First-principles data

Q: What does PBEsol ΔSCF on r2SCAN+rVV10 geometries give for a C atom (in C9H17HfN2O3; bonded to H and 2 C; C-C 1.34 to 1.49 Å) of the adsorbed product of the step O-Hf(C5H5)(NMe2)2* + O3 → O-Hf(NMe2)2(C5H5O3)* (earlier: HfCp(NMe2)3 binds at O-H and loses NMe2 as HNMe2) on (101) face of alpha-cristobalite SiO2 carrying 4.9 hydroxyls per square nanometre as single silanols (adsorbate coverage of 0.61 per nm²) (remark: not checked against measurements; the product may have lower forms)?
A: The C 1s core-level shift (CLS) referenced to the C atom with H, 2 C and Hf neighbors in an isolated HfCp(NMe2)3 molecule is -0.59 eV.

Q: What does r2SCAN ΔSCF give for iridium in an interstitial position in baddeleyite-type hafnium oxide (charge -1, atom: Hf with 7 O at 2.05 to 2.37 Å and 1 Ir at 2.63 Å, 2.6 Å from the defect) (remark: such values missed their lab check, which had only other elements; the frozen core may make Hf's shifts 10 to 20% too large; less sure, as charge may have moved towards the hole)?
A: The ΔBE(Hf 4f) vs. defect-free bulk is -0.76 eV and the final-state term of the Hf 4f CLS (referenced to the defect-free bulk) is -0.32 eV.

Task: estimate the HSE06-D3//r2SCAN+rVV10 result for adsorbed TiCl4 on hydroxylated bixbyite-type Y2O3(111), 3.1 bridging OH/nm² (coverage 0.52 per nm², reacted: split into TiCl3 (on O and Y) and Cl (on Y), 1 Ti-Cl bond opened) (remark: not checked against measurements; other products may be lower).
Answer: reactive adsorption energy from the gas (negative if exothermic) -5.45 eV

Q: What does HSE06 + Boltzmann transport with a constant mean free path give for SrPd2As2 (I4/mmm) (r2SCAN structure) (remark: not checked against measurements)?
A: The transverse orbital magnetoresistance Δρ/ρ at Bλ = 100 T nm (averaged over three axes) is 0.53 %, the transverse orbital magnetoresistance Δρ/ρ at Bλ = 1000 T nm (averaged over three axes) is 20 %, the longitudinal orbital magnetoresistance Δρ/ρ at Bℓ = 100 T nm, averaged over three axes is 0.19 % and the longitudinal orbital magnetoresistance Δρ/ρ at Bℓ = 1000 T nm, averaged over three axes is 8.7 %.

Task: estimate the ωB97M-V//ωB97X-D3(BJ) result for the gas-phase dissociation Si(allyl)Cl3⁻ → SiCl3 + allyl⁻ (remark: not checked against measurements).
Answer: 0 K dissociation energy 3.23 eV

Task: estimate the r2SCAN+rVV10 result for Zn adatom on free-standing 1H-MoSe2 monolayer with a MoSe_6 vacancy, one Mo removed with all six nearest Se (adsorption minimum, periodically repeated 74-atom sheet).
Answer: E_HOMO − E_vac (atom side) -5.43 eV and E_LUMO − E_vac (atom side) -5.24 eV

Q: What does rev-vdW-DF2 give for one Ni-for-Si substitution 4.2 Å deep in TaSi2(10-12) with Si termination?
A: The z(Ni) − z(top atoms of clean surface) is -4.08 Å, the off-centre displacement of the nickel atom is 0.08 Å, the Ni–Si NN distance is 2.43 Å, the Ni–Ta NN distance is 2.63 Å, the net charge on nickel (Bader partitioning) is -0.46 e and the maximum atomic displacement d_max in the host is 0.23 Å.

Q: What does GGA-PBEsol give for the band of the rock of SiH3 bonded to Si (mixed with the motion of the slab's own bonds; 4 modes per cell) at the reacting site after the step Si2H6(g) → SiH3* + SiH3* (at the two atoms of one dimer (bare Si and bare Si)) on otherwise H-terminated Si(001)-2×1 (2.4 nm² surface cell) (remark: the product may have lower forms)?
A: The intensity-weighted band centre (harmonic) is 490 cm⁻¹.